Calculated properties

formula, space group, system, functional, result
tetragonal K2MnCl4Br2, #139, "uniaxially strained by +2.4% along [001], zero transverse strain", HSE, net spin moment 0.3 μB/atom
rhombohedral Ca2PtNi3, #166, -, SG4, theoretical Eg 0.0 eV